mBJ gives GaAlNP [Cc] (remark: doubtful) a directional harmonic mean hole mass ⟨1/m_h*⟩⁻¹ of 0.582 mₑ.
LDA gives monoclinic Al2GaN4Sc [Pm] a directional harmonic mean hole mass ⟨1/m_h*⟩⁻¹ of 2.740 mₑ.
r²SCAN gives GaAl3P3Sb [Pmm2] (remark: doubtful) a directional harmonic mean hole mass ⟨1/m_h*⟩⁻¹ of 0.369 mₑ.
r2SCAN+D3(BJ) gives rhombohedral S2Sb2Se [R-3m] (remark: doubtful) a directional harmonic mean hole mass ⟨1/m_h*⟩⁻¹ of 0.806 mₑ.
r2SCAN+D4 predicts that monoclinic ordered AlSe0.75S0.25 [Cm] has a directional harmonic mean hole mass ⟨1/m_h*⟩⁻¹ of 0.580 mₑ.
LDA gives cubic Cs2H6Si [Fm-3m] a directional harmonic mean hole mass ⟨1/m_h*⟩⁻¹ of 1.669 mₑ, a polycrystalline shear modulus in the Voigt-Reuss-Hill approximation of 10.39 GPa, a Young's modulus (Voigt–Reuss–Hill average) of 27.12 GPa, a C11 of 35.29 GPa, a C12 of 17.18 GPa and a C44 of 11.38 GPa.
GLLB-SC gives rhombohedral MgSe3Ti [R-3] a directional harmonic mean hole mass ⟨1/m_h*⟩⁻¹ of 0.388 mₑ.
r²SCAN gives NaLiMgCl4 [P2/m] (remark: doubtful) a directional harmonic mean hole mass ⟨1/m_h*⟩⁻¹ of 1.635 mₑ.